First-principles data

[r²SCAN+rVV10 shifted to the HSE06 gap] KCu2Br2Cl (space group Cmcm): static refractive index n(0) = 1.85, optical permittivity ε_opt = 3.42, RI at 589 nm = 1.89, long-wavelength refractive-index anisotropy = 0.022, 589 nm birefringence = 0.022, Abbe value = 28
[r²SCAN+U shifted to the HSE06 gap] TiNiBi2O6 (space group #146): static refractive index n(0) = 2.44, optical permittivity ε_opt = 5.95, RI at 589 nm = 2.55, long-wavelength refractive-index anisotropy = 0.090, 589 nm birefringence = 0.113, Abbe value = 17
[r²SCAN+rVV10 shifted to the HSE06 gap] In2GeIBrCl2 (space group I4mm): static refractive index n(0) = 2.57, optical permittivity ε_opt = 6.60, RI at 589 nm = 2.99, long-wavelength refractive-index anisotropy = 0.128, 589 nm birefringence = 0.018, energy at which direct absorption first reaches 1 per micrometre = 1.93 eV
[r²SCAN+rVV10 shifted to the HSE06 gap] C6H14CuN4O12 (space group #2): static refractive index n(0) = 1.59, optical permittivity ε_opt = 2.53, RI at 589 nm = 1.61, long-wavelength refractive-index anisotropy = 0.297, 589 nm birefringence = 0.312, Abbe value = 57
[r²SCAN shifted to the HSE06 gap + SOC] SrBi4Ti4O15 (space group Cmc21): static refractive index n(0) = 2.36, optical permittivity ε_opt = 5.58, RI at 589 nm = 2.45, long-wavelength refractive-index anisotropy = 0.061, 589 nm birefringence = 0.073, Abbe value = 21
[r²SCAN+U shifted to the HSE06 gap] NiPdNpO6 (space group P-31c): static refractive index n(0) = 2.66, optical permittivity ε_opt = 7.09, RI at 589 nm = 2.91, long-wavelength refractive-index anisotropy = 0.311, 589 nm birefringence = 0.384, energy at which direct absorption first reaches 1 per micrometre = 2.53 eV
[r²SCAN+rVV10 shifted to the HSE06 gap] Cs2KAlCl6 (space group Fm-3m): static refractive index n(0) = 1.67, optical permittivity ε_opt = 2.79, RI at 589 nm = 1.69, Abbe value = 51, energy at which direct absorption first reaches 1 per micrometre = 6.65 eV, calculated absorption edge offset above Eg = 0.43 eV
[r²SCAN shifted to the HSE06 gap] IrP3O9 (space group P-1): static refractive index n(0) = 1.65, optical permittivity ε_opt = 2.72, RI at 589 nm = 1.67, long-wavelength refractive-index anisotropy = 0.065, 589 nm birefringence = 0.073, Abbe value = 50